{"formula": "InGa3Al2As6", "sg": "P3m1", "xc": "DFT-LDA", "formation energy [eV/atom]": -0.3}